Computed values

HSE06 on r²SCAN+rVV10 geometries gives layered hexagonal ZnO with In donors on 8.33% of the cation sublattice and compensating metal-site vacancies on 4.17% of it, flat layers imposed (stress-free, one quasi-random Zn42In4O48 cell) (remark: this method missed its lab check) a computed bandgap (counting any defect levels) of 2.5 eV.

LDA gives Gd-doped antipolar orthorhombic Pbca ZrO2 with 12.5% Gd on the cation sites and 3.12% charge-compensating O vacancies on the O sites (clamped to the polar phase's (111) plane at -2% biaxial strain, in its own lowest orientation, one quasi-random Zr28Gd4O62 cell) (remark: not checked against measurements; 4f levels left out) a computed bandgap (counting any defect levels) of 3.7 eV.

rev-vdW-DF2 gives an antiparallel bilayer of GaSe-type AlSe on SnS2 in AbC BaaB stacking (sites lettered from the bottom, anions in capitals, strained to a common lattice) (remark: not checked against measurements) a computed bandgap of 0.6 eV.

HSE06 on r²SCAN+rVV10 geometries gives polar orthorhombic (Pca21) HfO2 with N on 1.56% of the anion sites and F on 1.56% of the anion sites (stress-free, Hf32O62NF cell, uniform polarization reversal with oxygen crossing the cation planes, through Pbcm) a computed bandgap (at the transition state) of 5.4 eV.

PBEsol gives the tetragonal P42/nmc phase of HfO2 with La (3.12% of cation sites) and Y (3.12% of cation sites), charge-balanced by vacancies on 1.56% of the O sublattice (stress-free, one quasi-random Hf30LaYO63 cell) (remark: not checked against measurements; the tetragonal cell is distorted, and is tetragonal only on average) a computed bandgap (counting any defect levels) of 4.2 eV.

HSE06 on r²SCAN+rVV10 geometries predicts that antipolar Pbca-HfO2 with 12.5% of the host cations replaced by scandium and 6.25% by molybdenum (stress-free, one quasi-random Hf26Sc4Mo2O64 cell) (remark: not checked against measurements) has a computed bandgap (counting any defect levels) of 3.0 eV.

PBEsol predicts that antipolar Pbca-HfO2 with 12.5% of the host cations replaced by aluminum and 6.25% by molybdenum (stress-free, one quasi-random Hf26Al4Mo2O64 cell) (remark: not checked against measurements) has a computed bandgap (counting any defect levels) of 1.8 eV.

DD-PBE0 on r²SCAN+rVV10 geometries gives perovskite BaZrO3 with 2 Nd for Ba and 1 Ba vacancy in 8 formula units (lowest arrangement found, stress-free, space group Pmm2) (remark: not checked against measurements; 4f levels left out) a computed bandgap of 5.4 eV.

HSE06 on r²SCAN+rVV10 geometries predicts that monoclinic (P21/c) HfO2 with Ga on 9.38% of the cation sites and P on 9.38% of the cation sites (stress-free, one quasi-random Hf26Ga3P3O64 cell) (remark: not checked against measurements) has a computed bandgap (counting any defect levels) of 5.5 eV.

HSE06 on r²SCAN+rVV10 geometries predicts that Pca2₁ ZrO2:N (3.12% anion-site substitution, 1.56% of O sites vacant for charge compensation) ((111) film at 0% biaxial strain, Zr32O61N2 cell, lowest unconstrained path found for polarization reversal in 32 formula units) has a computed bandgap (at the transition state) of 4.8 eV.

r²SCAN+rVV10 predicts that NaCl-type GaN with 2.08% Li and 4.17% Hf substitution on the cation sublattice (stress-free, one quasi-random Ga45Hf2LiN48 cell) (remark: the same calculation in HSE06 missed its lab check) has a computed bandgap (counting any defect levels) of 1.1 eV.

r2SCAN gives polar orthorhombic (Pca21) Hf0.25Zr0.75O2 with Ti on 3.12% of the cation sites (stress-free, one quasi-random Zr24Hf7TiO64 cell) (remark: not checked against measurements) a computed bandgap (counting any defect levels) of 3.4 eV.